Computed values

1. tetragonal Al₄As₃Sb (P4̄m2, tetragonal): PET-OMAD-S (machine-learned potential) formation enthalpy -0.33 eV atom⁻¹
2. orthorhombic Mo₂RuNi (Pmm2, orthorhombic): OFR2 formation enthalpy 0.03 eV atom⁻¹
3. Cd5S4Se (Cm): HSE formation enthalpy -0.78 eV atom⁻¹
4. Ca2PI (R3m): PET-OMAD-S (machine-learned potential) formation enthalpy -1.46 eV atom⁻¹
5. orthorhombic La₃In₂ (Immm, orthorhombic): r2SCAN+SOC formation enthalpy -0.56 eV atom⁻¹
6. orthorhombic Sc₃Ru₂Ni (Cmmm, orthorhombic): r2SCAN-L (remark: doubtful: it includes the strain energy of another functional's geometry) formation enthalpy -0.59 eV atom⁻¹
7. orthorhombic TiCoZn (Cmcm, orthorhombic): r2SCAN+rVV10 formation enthalpy -0.26 eV atom⁻¹
8. tetragonal V₂MoSi₂ (P4/mbm, tetragonal): rSCAN formation enthalpy -0.45 eV atom⁻¹
9. monoclinic AuAsO₄ (C2/c, monoclinic): r2SCAN+D3(BJ)-ATM formation enthalpy -0.82 eV atom⁻¹
10. hexagonal SbTeCl (P6₃mc, hexagonal): rev-vdW-DF2 formation enthalpy -0.53 eV atom⁻¹
11. tetragonal ZrTiTa₂Nb₄Ge₄ (I4mm, tetragonal): AM05 (remark: doubtful: it includes the strain energy of another functional's geometry) formation enthalpy -0.49 eV atom⁻¹
12. orthorhombic LuPtSi (Pnma, orthorhombic): DFT-LDA (remark: doubtful: it includes the strain energy of another functional's geometry) formation enthalpy -1.21 eV atom⁻¹
13. rhombohedral Ge₄MgSSe₄ (R3m, rhombohedral): r²SCAN formation enthalpy -0.41 eV atom⁻¹
14. ZrScRu2Co4C2 (I4/mmm): GGA-PBEsol formation enthalpy -0.33 eV atom⁻¹
15. orthorhombic TiNbGe (Pmm2, orthorhombic): r²SCAN formation enthalpy -0.58 eV atom⁻¹
16. rhombohedral In₃Ga₂P₂Sb₃ (R3m, rhombohedral): HSE formation enthalpy -0.20 eV atom⁻¹